As measured, CsCl (Pm-3m) has a band gap of 8.3 eV. At the HSE06 level, rock-salt CsCl shows a calculated E_g^dir of 6.330 eV.
According to PBEsol, Ta3Al3C5 in P63/mmc (on the lattice of Zr3Al3C5) has an average nearest-neighbor distance of 2.131 Å and a mean distance between the tantalum site and the 6 closest atoms of 2.339 Å.